LiLuF4 (space group I41/a) (at 600 K) was studied in r²SCAN, where its lattice thermal conductivity κL in the a direction equals 2.6 W/(m K), its b-axis lattice thermal conductivity equals 2.6 W/(m K) and its c-axis lattice thermal conductivity equals 3.0 W/(m K).
the palladium indium tantalum oxide PdInTaO6 (space group P42nm, tetragonal) (for T = 300 K) was studied in r²SCAN, where its κph equals 16 W/(m K), its lattice thermal conductivity κ_pure of isotopically pure material equals 16 W/(m K), its lattice thermal conductivity including grain-boundary scattering (100 nm grains) equals 8.3 W/(m K), its phonon thermal diffusivity Dph equals 6.1 mm²/s, its heat capacity at constant volume (Cv) equals 2.65 MJ/(m³ K) and its mode-heat-capacity-weighted average anharmonic linewidth as a percentage of frequency equals 1.1.
Within r2SCAN+rVV10, Zn4(P2S6)3 (space group C2/m, monoclinic) (for T = 300 K) is found to have a κph of 1.5 W/(m K), a lattice thermal conductivity κ_pure of isotopically pure material of 1.5 W/(m K), a lattice thermal conductivity including grain-boundary scattering (100 nm grains) of 1.1 W/(m K), a phonon thermal diffusivity Dph of 0.99 mm²/s, a heat capacity at constant volume (Cv) of 1.56 MJ/(m³ K) and a mode-heat-capacity-weighted average anharmonic linewidth as a percentage of frequency of 1.8.
SrCuSbOSe2 (space group P21/m, monoclinic) (for T = 300 K) was studied in r²SCAN, where its lattice thermal conductivity κL in the a direction equals 0.92 W/(m K), its b-axis lattice thermal conductivity equals 1.4 W/(m K) and its c-axis lattice thermal conductivity equals 0.75 W/(m K).
Within r²SCAN, full-Heusler Fe2TiGe (space group Fm-3m) (at 600 K) is found to have a κph of 22 W/(m K), a lattice thermal conductivity κ_pure of isotopically pure material of 25 W/(m K), a lattice thermal conductivity including grain-boundary scattering (100 nm grains) of 18 W/(m K), a phonon thermal diffusivity Dph of 6.6 mm²/s, a heat capacity at constant volume (Cv) of 3.40 MJ/(m³ K) and a mode-heat-capacity-weighted average anharmonic linewidth as a percentage of frequency of 0.40.
the terbium iron aluminum sulfide Tb3FeAlS7 (space group P63, hexagonal) (for T = 300 K) was studied in r²SCAN, where its lattice thermal conductivity κL in the a direction equals 0.60 W/(m K), its b-axis lattice thermal conductivity equals 0.60 W/(m K) and its c-axis lattice thermal conductivity equals 0.91 W/(m K).
Within r²SCAN, the lanthanum copper sulfide LaCu3S3 (space group P-31m, trigonal) (for T = 300 K) is found to have a lattice thermal conductivity κL in the a direction of 1.6 W/(m K), a b-axis lattice thermal conductivity of 1.6 W/(m K) and a c-axis lattice thermal conductivity of 1.4 W/(m K).
the potassium protactinium selenide K2PaSe3 (space group C2/m, monoclinic) (for T = 600 K) was studied in r2SCAN+rVV10, where its lattice thermal conductivity κL in the a direction equals 1.2 W/(m K), its b-axis lattice thermal conductivity equals 1.0 W/(m K) and its c-axis lattice thermal conductivity equals 0.70 W/(m K).
Si(SeO3)2 (space group P21/c) (at 300 K) was studied in r²SCAN, where its κph equals 13 W/(m K), its lattice thermal conductivity κ_pure of isotopically pure material equals 13 W/(m K), its lattice thermal conductivity including grain-boundary scattering (100 nm grains) equals 7.7 W/(m K), its phonon thermal diffusivity Dph equals 6.1 mm²/s, its heat capacity at constant volume (Cv) equals 2.14 MJ/(m³ K) and its mode-heat-capacity-weighted average anharmonic linewidth as a percentage of frequency equals 1.1.
Within r²SCAN, the zinc beryllium sulfide Zn3BeS4 (space group R3m, rhombohedral) (for T = 300 K) is found to have a lattice thermal conductivity κL in the a direction of 19 W/(m K), a b-axis lattice thermal conductivity of 19 W/(m K) and a c-axis lattice thermal conductivity of 17 W/(m K).
ScSb3Te6 (space group R-3m, rhombohedral) (for T = 300 K) was studied in r2SCAN+rVV10, where its κph equals 1.5 W/(m K), its lattice thermal conductivity κ_pure of isotopically pure material equals 1.5 W/(m K), its lattice thermal conductivity including grain-boundary scattering (100 nm grains) equals 1.0 W/(m K), its phonon thermal diffusivity Dph equals 1.2 mm²/s, its heat capacity at constant volume (Cv) equals 1.25 MJ/(m³ K) and its mode-heat-capacity-weighted average anharmonic linewidth as a percentage of frequency equals 2.6.
CaZn2(PO4)2 (space group P-1) (at 300 K) was studied in r²SCAN, where its lattice thermal conductivity κL in the a direction equals 2.6 W/(m K), its b-axis lattice thermal conductivity equals 2.1 W/(m K) and its c-axis lattice thermal conductivity equals 2.2 W/(m K).
Al3AsSe3 (space group Cm, monoclinic) (for T = 300 K) was studied in r2SCAN+rVV10, where its κph equals 11 W/(m K), its lattice thermal conductivity κ_pure of isotopically pure material equals 12 W/(m K), its lattice thermal conductivity including grain-boundary scattering (100 nm grains) equals 6.3 W/(m K), its phonon thermal diffusivity Dph equals 7.3 mm²/s, its heat capacity at constant volume (Cv) equals 1.53 MJ/(m³ K) and its mode-heat-capacity-weighted average anharmonic linewidth as a percentage of frequency equals 0.69.
Within r2SCAN+rVV10, ZnSnSbAs (space group Cc) (at 600 K) is found to have a lattice thermal conductivity κL in the a direction of 5.3 W/(m K), a b-axis lattice thermal conductivity of 5.2 W/(m K) and a c-axis lattice thermal conductivity of 5.6 W/(m K).
trirutile-type Li2TiF6 (for T = 300 K) was studied in r²SCAN, where its lattice thermal conductivity κL in the a direction equals 3.1 W/(m K), its b-axis lattice thermal conductivity equals 3.1 W/(m K) and its c-axis lattice thermal conductivity equals 2.2 W/(m K).
InGeF7 (space group P21) (at 600 K) was studied in r²SCAN, where its lattice thermal conductivity κL in the a direction equals 1.3 W/(m K), its b-axis lattice thermal conductivity equals 1.8 W/(m K) and its c-axis lattice thermal conductivity equals 1.2 W/(m K).